Calculated properties

| Formula | Symmetry | Method | Result |
|---|---|---|---|
| orthorhombic Mo3 V5 | Pmm2 | PET-OMat-S (machine-learned potential) | shear modulus (Hill average) 43.26 GPa; Young's modulus (Hill average) 121.1 GPa; Poisson's ratio (Hill average) 0.400; longitudinal speed of sound in a polycrystal 5.728 km/s; transverse speed of sound in a polycrystal 2.342 km/s; elastic Debye temperature 325.3 K |
| rhombohedral B1 Ga5 In1 P7 | R3m | PET-OMAD-S (machine-learned potential) | shear modulus (Hill average) 44.10 GPa; Young's modulus (Hill average) 112.0 GPa; elastic constant C11 139.2 GPa; elastic constant C12 53.10 GPa; elastic constant C13 41.85 GPa; elastic constant C33 178.9 GPa |
| trigonal F6 Hg1 Li1 Na1 | P312 | PET-MAD-S 1.6 (machine-learned potential) | shear modulus (Hill average) 13.61 GPa; Young's modulus (Hill average) 35.90 GPa; elastic constant C11 58.31 GPa; elastic constant C12 34.42 GPa; elastic constant C13 22.29 GPa; elastic constant C33 37.18 GPa |
| ScSbO4 | Cmmm | PET-OMAD-S (machine-learned potential) | shear modulus (Hill average) 79.87 GPa; Young's modulus (Hill average) 208.3 GPa; Poisson's ratio (Hill average) 0.304; longitudinal speed of sound in a polycrystal 7.267 km/s; transverse speed of sound in a polycrystal 3.858 km/s; elastic Debye temperature 562.3 K |
| monoclinic I4 In1 Na1 Rb2 | P2/m | PET-OMAD-S+D3(BJ) (machine-learned potential) | shear modulus (Hill average) 7.16 GPa; Young's modulus (Hill average) 18.82 GPa; Poisson's ratio (Hill average) 0.314; longitudinal speed of sound in a polycrystal 2.478 km/s; transverse speed of sound in a polycrystal 1.290 km/s; elastic Debye temperature 126.3 K |
| cubic Ca2 Cu1 Ga1 | Fm-3m | PET-OMat-S (machine-learned potential) | shear modulus (Hill average) 16.01 GPa; Young's modulus (Hill average) 41.94 GPa; elastic constant C11 45.94 GPa; elastic constant C12 32.05 GPa; elastic constant C44 27.72 GPa; Poisson's ratio (Hill average) 0.309 |
| Mg2Hg2SeTe3 | P3m1 | MACE-MPA-0 (machine-learned potential) | shear modulus (Hill average) 12.76 GPa; Young's modulus (Hill average) 34.01 GPa; elastic constant C11 54.00 GPa; elastic constant C12 29.57 GPa; elastic constant C13 20.60 GPa; elastic constant C33 56.25 GPa |
| tetragonal Hf1 In2 Tl1 | I-4m2 | PET-OMat-S (machine-learned potential) | shear modulus (Hill average) 30.96 GPa; Young's modulus (Hill average) 80.79 GPa; elastic constant C11 95.87 GPa; elastic constant C12 57.99 GPa; elastic constant C13 51.27 GPa; elastic constant C33 107.5 GPa |